Simulation summary

With HSE06+D3, we obtain for a two-dimensional structure of monoclinic TiZr$_{2}$Hf$_{2}$Se$_{10}$ [Cm] (1 layer) an ionization energy of 5.97 eV.

Calculations on the (110) surface of orthorhombic SnGe$_{2}$Se$_{2}$Te [Cmc2$_{1}$] (5.7 Å film) with DFT-HSE06 yield an ionization energy of 4.69 eV.

Calculations on the (001) surface of orthorhombic rubidium permanganate (RbMnO$_{4}$) [Pnma] (7.6 Å film) with DFT-HSE06 yield an ionization energy of 8.53 eV.

Calculations on the (10$\bar{1}$0) surface of trigonal CdPb$_{2}$Se$_{3}$ [P$\bar{3}$m1] (3.6 Å film) with mBEEF yield an ionization energy of 4.79 eV.

With DFT-PBEsol, we obtain for the (11$\bar{2}$0) surface of hexagonal Ag$_{2}$Ba$_{2}$AsSb [P$\bar{6}$m2] (9.4 Å film) an ionization energy of 3.58 eV.

Calculations on the (110) surface of K2NaIrH6 [Fm-3m] (5.7 Å film) with HISS yield an ionization energy of 5.18 eV.

Calculations on a sheet of ZrTeSe4 [C2/m] (1 layer) with HSE06+D3 yield an ionization energy of 5.95 eV.

With r²SCAN+rVV10, we obtain for the (010) surface of monoclinic MnCaF$_{6}$ [C2/m] (14.3 Å film) an ionization energy of 8.15 eV.

With BLYP, we obtain for a (110) film of Mg2Sc2MnS6 (about 10 Å thick (on the ordered crystal's own axes), with Te for the outermost S) an ionization energy of 4.70 eV.

With r²SCAN+SOC, we obtain for the (100) surface of In4GeS3 [Pmmn] (5.5 Å film) an ionization energy of 4.87 eV.

Experiment gives HgS (phase not stated) an ionisation energy of 5.9 eV (photoelectric threshold). With DFT (LDA), we obtain for the (100) surface of orthorhombic mercury sulfide (HgS) [Pmn2$_{1}$] (9.6 Å film) an ionization energy of 5.65 eV.

Calculations on the (010) surface of InGaSe3 [Cc] (6.0 Å film) with DFT-HSE06 yield an ionization energy of 6.47 eV.

Calculations on the (110) surface of CdZn2O3 [I4/mmm] (4.5 Å film) with DFT-PBEsol yield an ionization energy of 5.07 eV.

With r²SCAN+SOC, we obtain for the (010) surface of monoclinic Ge$_{3}$Se$_{4}$ [C2/m] (7.4 Å film) an ionization energy of 5.29 eV.

Calculations on a thin (100)-oriented layer of Tl$_{3}$Na$_{2}$Br$_{5}$ (about 13 Å thick (on the ordered crystal's own axes), with Cs for the outermost Tl) with DFT-HSE06 yield an ionization energy of 5.18 eV.

With HISS, we obtain for the (11$\bar{2}$0) surface of trigonal CaCsSbBr$_{6}$ [P312] (14.7 Å film) an ionization energy of 7.28 eV.